First-principles data

1. PtAs (P-3m1, #164): r²SCAN bulk modulus B 132 GPa
2. FeZnSi2O6 (C2/c, #15): r²SCAN+U+rVV10 bulk modulus B 101 GPa
3. RhLiTe2 (P-3m1, #164): r²SCAN+rVV10 bulk modulus B 52 GPa
4. Y2O4 (C2/m, #12): r²SCAN bulk modulus B 149 GPa
5. Cd7Tb2 (P-3m1, #164): r²SCAN bulk modulus B 63 GPa
6. Ti2CaO5 (Pmmn, #59): r²SCAN bulk modulus B 73 GPa
7. pentatungsten trisilicide (I4/mcm, #140): r²SCAN bulk modulus B 272 GPa
8. Tl2MgF8 (C2/m): r²SCAN+rVV10 bulk modulus B 79 GPa
9. Al5Au3Zr2 (Cmc21, #36): r²SCAN+rVV10 bulk modulus B 132 GPa
10. PdZnIn (Pnma): r²SCAN bulk modulus B 104 GPa
11. L12-ordered AgCu3: r²SCAN bulk modulus B 143 GPa
12. SnCd6Hg4Se12 (P-42m, #111): r²SCAN+rVV10 bulk modulus B 45 GPa
13. V8O15 (P-1): r²SCAN+U bulk modulus B 208 GPa
14. WSr2O5 (Pnma, #62): r²SCAN+rVV10 bulk modulus B 109 GPa
15. Bi2O2(TeO3) (Aem2): r²SCAN+D4 bulk modulus B 51 GPa
16. Ca2RhZn6 (R-3m): r²SCAN bulk modulus B 75 GPa